- Si, germanium at a substitutional site adjacent to germanium at a substitutional site: hybrid DFT (HSE06) total magnetisation (charge state 0) 0 μ_B
- α-quartz SiO<sub>2</sub>, fluorine interstitial adjacent to magnesium on the silicon site: hybrid DFT (HSE06) (remark: Mg_Si–F_i can rearrange into a lower defect) total magnetisation (charge state -2) 1 μ_B
- diamond-cubic Ge (space group Fd-3m), Al on Ge's site next to interstitial O: hybrid DFT (HSE06) total magnetisation (charge state -1) 0 μ_B
- CaF<sub>2</sub> (space group Fm-3m, #225), fluorine monovacancy adjacent to sodium on the calcium site: hybrid DFT (HSE06) total magnetisation (charge state +1) 1 μ_B, total magnetisation (charge state 0) 0 μ_B, total magnetisation (charge state -1) 1 μ_B, total magnetisation (charge state -2) 0 μ_B
- AlN, magnesium on the aluminum site adjacent to germanium on the aluminum site: hybrid DFT (HSE06) total magnetisation (charge state +1) 1 μ_B, total magnetisation (charge state 0) 0 μ_B, total magnetisation (charge state -2) 0 μ_B
- GaAs, silicon on the arsenic site adjacent to a gallium antisite on the arsenic site: hybrid DFT (HSE06) (remark: another spin is within 0.1 eV) total magnetisation (charge state +1) 2 μ_B
- bixbyite In<sub>2</sub>O<sub>3</sub>, oxygen self-interstitial adjacent to molybdenum on the indium site: hybrid DFT (HSE06) total magnetisation (charge state +3) 0 μ_B, total magnetisation (charge state +1) 0 μ_B, total magnetisation (charge state 0) 1 μ_B
- GaSb, hydrogen interstitial adjacent to an antimony monovacancy: hybrid DFT (HSE06) (remark: v_Sb–H_i(-1) can rearrange into a lower defect; v_Sb–H_i can rearrange into a lower defect) total magnetisation (charge state -1) 1 μ_B